First-principles data

## indium aluminum nitride (InAlN2) (space group P3m1), +1.5% uniaxial deformation along [0001], cell otherwise fixed
CHGNet 0.3.0+D3(BJ) (machine-learned potential) results
strain energy Es: 2.385 meV atom⁻¹
applied uniaxial stress (σ > 0 for tension): 4.228 GPa

## Ge2SbScSe5 (space group P3m1), -3% strain applied along the [1-100] axis
LDA results
strain energy Es: 5.545 meV atom⁻¹
applied uniaxial stress (σ > 0 for tension): -2.552 GPa

## SiGe7 (space group P3m1), -1.5% uniaxial strain along [0001]
Tersoff (force field) results
strain energy Es: 2.499 meV atom⁻¹
applied uniaxial stress (σ > 0 for tension): -2.400 GPa

## strontium barium zirconium oxide (SrBaZr2O6) (space group P4/mmm), +0.75% strain applied along the [100] axis
r²SCAN results
strain energy Es: 0.672 meV atom⁻¹
applied uniaxial stress (σ > 0 for tension): 2.157 GPa

## A15 IrTi3 (space group Pm-3n), -1% equibiaxial strain in (111)
MACE-MPA-0 (machine-learned potential) results
strain energy Es: 1.896 meV atom⁻¹
average in-plane stress (σxx + σyy)/2 (tensile > 0): -2.091 GPa

## yttrium scandium aluminum oxide (YScAl2O6) (space group P-3m1), -1.2% equibiaxial strain in (10-10)
CHGNet 0.3.0 (machine-learned potential) results
strain energy Es: 2.420 meV atom⁻¹
average in-plane stress (σxx + σyy)/2 (tensile > 0): -2.902 GPa

## wurtzite MgO (space group P6_3mc), +4.5% [11-20]/[1-100] shear strain
MACE-MPA-0 (machine-learned potential) results
strain energy Es: 3.904 meV atom⁻¹
shear component of the stress tensor: 2.275 GPa

## Ga4In2S3Se3, sheet, uniaxially strained by +3% along a shortest lattice vector
GGA-PBEsol results
strain energy Es: 5.160 meV atom⁻¹
in-plane uniaxial stress (+ tensile, − compressive): 1.857 N/m

## hafnium zirconium titanium silicide (HfZrTi2Si4) (space group Pm), +2.25% equibiaxial strain in (010)
SevenNet-l3i5 (machine-learned potential) results
strain energy Es: 11.08 meV atom⁻¹
average in-plane stress (σxx + σyy)/2 (tensile > 0): 4.612 GPa

## bismuth selenide (Bi2Se3) (space group Pnma), -1.5% equibiaxial strain in (010)
PET-OMat-S+D3(BJ) (machine-learned potential) results
strain energy Es: 2.642 meV atom⁻¹
average in-plane stress (σxx + σyy)/2 (tensile > 0): -1.066 GPa

## mercury zinc telluride (HgZnTe2) (space group P-4m2), -2.25% uniaxial deformation along [110], cell otherwise fixed
Stillinger-Weber (force field) results
strain energy Es: 3.245 meV atom⁻¹
applied uniaxial stress (σ > 0 for tension): -1.500 GPa

## lithium tantalum oxide (LiTaO3) (space group Cmcm), -2% equibiaxial strain in (100)
PET-OMAD-S (machine-learned potential) results
strain energy Es: 6.823 meV atom⁻¹
average in-plane stress (σxx + σyy)/2 (tensile > 0): -4.134 GPa

## gallium aluminum nitride (Ga3AlN4) (space group Pm), -2% equibiaxial strain in (001)
SevenNet-l3i5 (machine-learned potential) results
strain energy Es: 10.27 meV atom⁻¹
average in-plane stress (σxx + σyy)/2 (tensile > 0): -7.326 GPa

## FeCo3 (space group Pmm2), -2% biaxial strain in the (010) plane
SevenNet-l3i5 (machine-learned potential) results
strain energy Es: 6.516 meV atom⁻¹
average in-plane stress (σxx + σyy)/2 (tensile > 0): -4.608 GPa

## GeLi2O6W (space group R-3), +3.6% equibiaxial strain in (10-10)
GGA-PBE results
strain energy Es: 25.39 meV atom⁻¹
average in-plane stress (σxx + σyy)/2 (tensile > 0): 11.52 GPa

## indium gallium antimonide (InGa2Sb3) (space group I-4m2), -1.2% equibiaxial strain in (100)
r²SCAN results
strain energy Es: 3.120 meV atom⁻¹
average in-plane stress (σxx + σyy)/2 (tensile > 0): -1.302 GPa

## HfPtSi2 (space group Pmc21), -1.2% biaxial strain in the (010) plane
PET-OMat-S (machine-learned potential) results
strain energy Es: 2.603 meV atom⁻¹
average in-plane stress (σxx + σyy)/2 (tensile > 0): -2.182 GPa

## niobium vanadium carbide (Nb3VC2) (space group P3m1), +3.6% [0001]/[11-20] shear strain
r²SCAN results
strain energy Es: 2.832 meV atom⁻¹
shear component of the stress tensor: 1.837 GPa

## PbSiGe2 (space group P-4m2), -0.5% uniaxial strain along [110]
PET-MAD-S 1.6 (machine-learned potential) results
strain energy Es: 0.139 meV atom⁻¹
applied uniaxial stress (σ > 0 for tension): -0.311 GPa

## Ge4S3Se5 (space group C2), -1% equibiaxial strain in (001)
GGA-PBE results
strain energy Es: 0.843 meV atom⁻¹
average in-plane stress (σxx + σyy)/2 (tensile > 0): -0.469 GPa

## intermetallic Fe6Co (space group C2/m), -1.5% uniaxial deformation along [001], cell otherwise fixed
PET-OMat-S (machine-learned potential) results
strain energy Es: 2.267 meV atom⁻¹
applied uniaxial stress (σ > 0 for tension): -4.364 GPa

## molybdenum tungsten sulfide (MoWS4) (space group P-6m2), under biaxial strain of +2% in the (0001) plane, other dimensions fixed
GFN1-xTB (tight binding) results
remark: doubtful: it relaxed to a cell whose proportions differ from the given one's by over 8%
strain energy Es: 9.061 meV atom⁻¹
average in-plane stress (σxx + σyy)/2 (tensile > 0): 4.034 GPa

## strontium ruthenium niobium oxide (Sr2RuNbO6) (space group I4/m), -0.8% equibiaxial strain in (001)
MACE-MPA-0 (machine-learned potential) results
strain energy Es: 1.088 meV atom⁻¹
average in-plane stress (σxx + σyy)/2 (tensile > 0): -1.715 GPa

## stishovite (SiO2) (space group P42/mnm), +3.6% shear strain between [100] and [001]
PET-MAD-S 1.6 (machine-learned potential) results
strain energy Es: 7.985 meV atom⁻¹
shear component of the stress tensor: 9.165 GPa

## Mo3S4Se4Ti (space group Pmm2), +2% equibiaxial strain in (010)
rev-vdW-DF2 results
strain energy Es: 9.831 meV atom⁻¹
average in-plane stress (σxx + σyy)/2 (tensile > 0): 4.106 GPa

## manganese sulfide (MnS2) (space group Pnma), +1.6% equibiaxial strain in (001)
PET-OMat-S (machine-learned potential) results
remark: doubtful: it relaxed to a cell whose proportions differ from the given one's by over 8%
strain energy Es: 3.612 meV atom⁻¹
average in-plane stress (σxx + σyy)/2 (tensile > 0): 1.983 GPa

## GeS4Sn, sheet, in-plane uniaxial ε = -1%, ⊥ shortest lattice translation
GGA-PBE results
strain energy Es: 0.975 meV atom⁻¹
in-plane uniaxial stress (+ tensile, − compressive): -0.754 N/m

## Co2PBr (space group P-6m2), -0.5% biaxial strain in the (0001) plane
MACE-MPA-0 (machine-learned potential) results
strain energy Es: 0.312 meV atom⁻¹
average in-plane stress (σxx + σyy)/2 (tensile > 0): -0.650 GPa

## tantalum tungsten molybdenum phosphide (TaWMo2P4) (space group Amm2), -1% equibiaxial strain in (001)
PET-OMat-S (machine-learned potential) results
strain energy Es: 4.102 meV atom⁻¹
average in-plane stress (σxx + σyy)/2 (tensile > 0): -4.545 GPa

## Al3AsP2 (space group P3m1), +1% uniaxial deformation along [0001], cell otherwise fixed
PBE+D3(BJ) results
strain energy Es: 1.062 meV atom⁻¹
applied uniaxial stress (σ > 0 for tension): 1.605 GPa

## nickel cobalt selenide (NiCo2Se4) (space group Fd-3m), -1% equibiaxial strain in (001)
PET-OMat-S (machine-learned potential) results
strain energy Es: 1.696 meV atom⁻¹
average in-plane stress (σxx + σyy)/2 (tensile > 0): -1.629 GPa

## TaNbV2N4 (space group Pm), +1.5% uniaxial strain along [100], other dimensions held
PET-OMat-S (machine-learned potential) results
strain energy Es: 4.136 meV atom⁻¹
applied uniaxial stress (σ > 0 for tension): 8.877 GPa